Fe-Ga compound Fe7Ga (space group Fm-3m, No. 225); r²SCAN+rVV10; volume: 12.0 Å3/atom
LaLuSbTe (space group R3m, No. 160); HSE06; E_form: -1.51 eV atom⁻¹
tantalum germanide (TaGe2) (space group P6222, No. 180); rev-vdW-DF2 (remark: without LO-TO splitting); maximum zone-center phonon frequency (no LO-TO splitting): 237 cm^-1
scandium zinc gallium silicide (ScZnGaSi) (space group Pmmm, No. 47); r2SCAN; E_form: -0.41 eV atom⁻¹
hafnium rhodium platinum silicide (HfRhPtSi) (space group I-4m2, No. 119); PBEsol (remark: doubtful: the cell is unstable against strain in DFT); single-crystal elastic constant C11: 215.4 GPa; single-crystal elastic constant C12: 253.1 GPa; single-crystal elastic constant C13: 173.5 GPa; single-crystal elastic constant C33: 319.9 GPa; single-crystal elastic constant C44: 39.27 GPa
In4GaP2As3 (space group R3m); PET-OMat-S (machine-learned potential); single-crystal elastic constant C44: 25.06 GPa; VRH Poisson's ratio: 0.269; Vickers hardness (empirical model): 4.323 GPa; polycrystalline longitudinal sound velocity: 4.266 km s⁻¹; polycrystalline shear wave velocity: 2.399 km s⁻¹; Debye temperature ΘD from the average sound velocity: 264.2 K
Ti-Ta compound TiTa (space group P4/mmm, No. 123); PBEsol+SOC; calculated bandgap energy: 0.00 eV
α-CaF2, +1% (110) biaxial strain; PBEsol; total energy per atom referenced to zero strain: 1.191 meV atom⁻¹; average in-plane stress (σxx + σyy)/2 (tensile > 0): 1.417 GPa